When monoclinic Cu3POSe3 in No. 8 is calculated with r2SCAN, the density is 5.22 g/cm³, the energy above competing phases is 122 meV/atom and the cohesive energy is 3.60 eV/atom.
When Ir is calculated with r2SCAN, the density is 22.47 g/cm³, the energy above competing phases is 0 meV/atom, the cohesive energy is 7.12 eV/atom and the states at Fermi level is 0.87 per eV per atom. In the lab, it shows a density of 22.5 g/cm³ (cubic) and a cohesive energy of 165 kcal/mol (298 K).
We ran LDA on hexagonal Ta5Ge3B in No. 193 and found that its density is 14.30 g/cm³, its energy above competing phases is 6 meV/atom and its states at Fermi level is 0.44 per eV per atom.
We ran r2SCAN on Y5Pd2 in C2/c and found that its density is 5.66 g/cm³, its energy above competing phases is 12 meV/atom, its cohesive energy is 4.65 eV/atom and its states at Fermi level is 1.17 per eV per atom.
We ran r2SCAN on SrMg3Zn12S16 in I-43m and found that its density is 3.61 g/cm³, its energy above competing phases is 67 meV/atom and its cohesive energy is 3.37 eV/atom.
We ran r2SCAN on inverse perovskite La3InN and found that its density is 6.67 g/cm³, its energy above competing phases is -76 meV/atom, its cohesive energy is 4.83 eV/atom and its states at Fermi level is 0.44 per eV per atom. As measured, La3InN (Pm-3m) has a density of 6.821 g/cm³ (cubic, calculated from X-ray lattice parameter).
When triclinic ordered Hf0.875Zr0.125O2 in No. 1 is calculated with r2SCAN, the density is 9.90 g/cm³, the energy above competing phases is 20 meV/atom and the cohesive energy is 7.76 eV/atom.
We ran r2SCAN on hexagonal PtTi3N2 in No. 194 and found that its density is 8.72 g/cm³, its energy above competing phases is 52 meV/atom, its cohesive energy is 6.46 eV/atom and its states at Fermi level is 0.43 per eV per atom.
We ran r²SCAN+rVV10 on L10 CoPt in P4/mmm and found that its density is 15.98 g/cm³, its energy above competing phases is 5 meV/atom, its cohesive energy is 5.69 eV/atom and its states at Fermi level is 0.69 per eV per atom. Experiment gives CoPt (phase not stated) a density of 15.7 g/cm³ (X-ray density).
When rhombohedral In2BiTe in No. 166 is calculated with r2SCAN, the density is 7.74 g/cm³, the energy above competing phases is 95 meV/atom, the cohesive energy is 2.53 eV/atom and the states at Fermi level is 0.36 per eV per atom.
When (As3S4)(AsF6) in Pbcm is calculated with r²SCAN+rVV10, the density is 3.37 g/cm³, the energy above competing phases is 67 meV/atom and the cohesive energy is 3.44 eV/atom.
We ran r2SCAN on hexagonal Mg3BN3 in No. 185 and found that its density is 2.41 g/cm³ and its cohesive energy is 4.71 eV/atom. Experimentally, Mg3BN3 (hexagonal, Mg3BN3(I), low-pressure phase, P63/mmc) has a density of 2.39 g/cm³.